Simulation summary

formula, symmetry, system, functional, remark, result
InPO4, I41/amd, "neutral In vacancy, 36-atom cell, from the pure elements", r2SCAN, -, formation energy 10.09 eV
PtSnHfSe₆, -, "substitutional Pb impurity at the Sn site in a sheet, on 1 of 4 sublattice sites", HSE06, -, calculated widest gap near the Fermi level 1.040 eV; calculated gap between filled and empty levels 1.040 eV
monoclinic Zn₃Ni₂Hf₂, "C2/m, monoclinic", "(100) facet, slab thickness = 12.3 Å", PBEsol, -, surface energy 2.14 J/m2
hexagonal Mo₂S₂SeTe, "P-6m2, hexagonal", "substitutional I impurity at the Se site, on 1 of 6 sublattice sites", rVV10, "doubtful: the moment doesn't fit the electron count, so bands are partly filled on this k-mesh", net spin moment of the cell 0.615 μB; largest spin moment on one atom 0.144 μB